ωB97M-V/C-PCM//B3LYP-D4 gives GeH2(OH)–TeGeH3 + H2O (aqueous Ge–Te cleavage, GeTe cluster model) (direct pathway with no adduct intermediate, in pure water, 3 extra water molecules treated explicitly) (remark: this method missed its lab check) a relative Gibbs energy of the pre-reactive complex (25 °C, separated reactants as zero) of 17.0 kJ mol⁻¹, a transition-state free energy relative to infinitely separated reactants at 25 °C (Ge–O bond forms as Ge–Te bond breaks, with H transfer) of 70.4 kJ mol⁻¹ and a Gibbs free energy of the product complex relative to the separated reactants at 25 °C of 62.4 kJ mol⁻¹.

r2SCAN+rVV10 gives the reaction Si-CH3 + H2O → Si-OH + CH4 of one molecule with one Si-CH3 bond in hydrogenated amorphous silicon carbonitride (SiCN:H) with 39% H (modelled as Si36N22C28H54) (at one 1.87 Å bond picked as typical, with the attacked Si bonded to 2 N and 2 C, and the leaving C to 3 H and 1 Si at angles of 110°, 111° and 113° to the bond, at the transition state) (remark: the glass is a bond-switching model) an imaginary frequency (rest of the glass fixed) of 963 cm⁻¹, a Si–C distance (attacked atom to leaving atom) of 2.28 Å, a distance between the attacked Si and the O of the molecule of 2.01 Å, a separation of the migrating hydrogen from the molecule-derived oxygen of 1.29 Å and a distance between the leaving C and the transferred H of 1.30 Å.

CCSD(T)//ωB97X-D3(BJ) gives the gas-phase proton-transfer reaction TaF5 + HCl → TaClF4 + HF (remark: the same calculation in ωB97M-V missed its lab check on activation energies; the saddle lies below the separated products; its basis overbinds saddles with such heavy atoms, so the barrier is probably too low) a ΔH‡(298 K) relative to separated reactants on the singlet surface of 18.4 kJ mol⁻¹.

DFT (PBEsol) predicts that Ni (Fm-3m) (pure shear stress on the (110) plane in the [1-10] direction) has a shear stress (true) at 19.2% applied shear strain of 7.43 GPa and a shear stress (true) at 21% applied shear strain of 7.09 GPa.

r2SCAN+rVV10 gives the reaction P-O + HF → P-F + H-O of one molecule with one P-O bond in borophosphosilicate glass with three B and two P to 14 Si (modelled as Si28B6P4O75) (at one 1.56 Å bond picked as typical, with the attacked P bonded to 4 O, and the leaving O to 1 P and 1 Si at an angle of 151° to the bond) (remark: the glass is a bond-switching model; other bonds change too; the highest of 3 saddles; the H passes by way of another atom; a higher saddle may lie on the way) a ZPE correction to the TS energy (relative to the gas-phase molecule and the empty glass) of 0.05 eV.

r2SCAN on HSE06 geometries gives a lead-for-silicon substitution in quartz (SiO2) (P3221) (charge +1, spin 1/2, about C1 symmetry, nucleus: O with 1 Si at 1.70 Å and 1 Pb at 2.21 Å, with the most spin) (remark: HSE06, which gave the structure, may spread the hole too far) a ¹⁷O nuclear quadrupole coupling e²Qq/h of -9.16 MHz and a net spin within the atom's Voronoi cell of 0.676 electrons.

DFT (r2SCAN) predicts that a defect pair of a nitrogen-for-carbon substitution and an interstitial oxygen atom in 4H-SiC (P63mc) (charge-state-specific ground-state geometry) (remark: not checked against measurements) has a relaxation volume at charge -1, Fermi level at the top of the valence band of 7.4 Å^3, a relaxation volume of the defect with charge -1, electron chemical potential at the CBM of 7.1 Å^3, a biaxial strain coefficient of the formation energy ((001) plane, tensile strain positive) in charge state -1, Fermi energy at the valence-band maximum of -175 meV/%, a dE_f/dε for uniaxial stress ∥ [100] (ε > 0 in tension, q = -1, EF = E_VBM, min. over orientations) of -73 meV/% and a max. dE_f/dε over orientations (uniaxial stress ∥ [100], tensile ε > 0, q = -1, EF = E_VBM) of -69 meV/%.

RPBE gives a lithium-for-tantalum substitution in WC-type TaN (remark: not checked against measurements) a lowest eigenvalue of the elastic dipole tensor (positive for lattice expansion) of -14.1 eV, a middle principal value of the elastic dipole tensor Pij (positive = expands the crystal) of -0.4 eV and a P1 (elastic dipole principal values ordered P1 ≥ P2 ≥ P3, positive for dilatation of the crystal) of -0.4 eV.

HSE06 on r2SCAN geometries predicts that a Ga atom (neighbours O at 1.82, 1.82, 1.86 and 1.90 Å; nearest metal Zn at 2.93 Å; 6.77 Å from the defect) at an O vacancy holding one H (charge 0; as H on metal; the missing O was bonded to 2 In, 1 Ga and 1 Zn; nearest metals In at 1.9 Å, Zn at 2.0 Å, Ga at 2.6 Å, In at 2.6 Å and Zn at 3.0 Å) in a-InGaZnO (In:Ga:Zn = 1:3:6) (remark: not checked against measurements; a learned potential made the glass; this method's Ga and In couplings were 30 to 70% too small in two measured radicals; the isotropic part lacks core polarization; this form is never the stable one in HSE06) has an isotropic hyperfine parameter for ⁶⁹Ga of 37.9 MHz, a principal hyperfine parameter Aii(⁶⁹Ga), smallest by absolute value of 36.6 MHz, a ⁶⁹Ga hyperfine principal value (intermediate in magnitude) of 36.7 MHz and a principal ⁶⁹Ga hyperfine coupling constant of largest magnitude of 40.3 MHz.

harmonic transition-state theory on RPBE//rev-vdW-DF2 gives the dissociation of adsorbed HCl into adsorbed Cl and H on Rh(111) with 7.9 preadsorbed CO per nm² (periodic surface cell of 1.01 square nanometres) a lg(k_rev/s⁻¹) at 300 °C, site-normalised, unit coverages of 5.7.

ωB97M-V/SMD//B3LYP-D4 predicts that the first transition state in the aqueous cleavage of the B-O bond of B(OH)2-OSi(OH)3 (a cluster model of borosilicate glass) by OH⁻ (3 further explicit waters, etchant at 1 mol/L, associative path; at this point: B-O forms and H transfer) has a bond order (Wiberg) of the B–O linkage to the departing fragment of 0.90, a partial charge on the central B from IAO population analysis of 0.91 e, an IAO partial charge of the leaving oxygen atom of -0.90 e and a B-O WBO (bond being formed) of 0.33.

r2SCAN+rVV10 gives a tin-for-selenium substitution in cristobalite-like GeSe2 (I-42d) a Sn–Se nearest-neighbour bond length for charge +2 of 2.78 Å, a Sn displacement from the ideal lattice site, charge state +2 of 1.74 Å, a Sn–Ge nearest-neighbour bond length for charge 0 of 2.77 Å, a Sn displacement from the ideal lattice site, charge state 0 of 1.12 Å, a Sn–Ge nearest-neighbour bond length for charge -2 of 2.73 Å and a Sn displacement from the ideal lattice site, charge state -2 of 0.96 Å.